Computed values

| Compound | Symmetry | System | Theory | Remark | Phonon-limited resistivity at 300 K [μΩ cm] | expt. |
|---|---|---|---|---|---|---|
| Sc4CS3 | I4/mmm | - | PBEsol | - | 27.1 | - |
| BaPdNiSi | R3m | on the lattice of BaPdNiGa | r2SCAN | - | 20.4 | - |
| Cu4InSn | F-43m | - | PBEsol | - | 8.6 | - |
| Ti3NbCN3 | Pmm2 | at the lattice parameters of Ti3VCN3 | r2SCAN | - | 18.4 | - |
| SrAgZn | Imm2 | - | r2SCAN | - | 25.7 | - |
| TiWGe2Si2 | F222 | - | PBEsol | - | 37.6 | - |
| Cu3Se2 | R32 | - | r2SCAN | - | 105.7 | - |
| SrZnSi | I41md | - | r2SCAN | - | 74.1 | - |
| ZrZn2Ga | P4/mmm | - | r2SCAN | - | 13.0 | - |
| Ta3AlB8 | P6/mmm | - | PBEsol | - | 13.9 | - |
| body-centered cubic K | - | under biaxial strain of +2% in the (001) plane, other dimensions fixed | r2SCAN | - | 4.4 | unstrained K (Im-3m): resistivity = 6.29 μΩ cm (273 K, printed as conductivity) |
| ScHfSn | P4/nmm | - | PBEsol | - | 42.0 | - |
| TiNiCuSi2 | I-4m2 | - | PBEsol | - | 16.6 | - |
| Ca3ZnAl3Ge2 | P-62m | - | PBEsol | - | 42.9 | - |
| Mg6AgSn | P4/mmm | - | r2SCAN | - | 8.6 | - |
| CaAgGeSi2 | I4mm | - | PBEsol | doubtful | 34.9 | - |
| CaMgAuAl | Cmc21 | - | PBEsol | - | 16.1 | - |
| TiV2CN2 | P-3m1 | - | PBEsol | doubtful | 56.7 | - |
| TiMo | Fd-3m | - | PBEsol | - | 25.0 | - |
| NbTaWMo | Cmm2 | - | PBEsol | - | 6.0 | - |
| ZrAg5 | P-62m | - | r2SCAN | - | 23.1 | - |
| Rh2CuGa | Fm-3m | at the lattice parameters of Rh2CuSn | PBEsol | - | 11.8 | - |
| WV2Ru5 | Fmm2 | - | PBEsol | - | 49.5 | - |
| Pd5InAs | P4/mmm | - | PBEsol | - | 11.5 | - |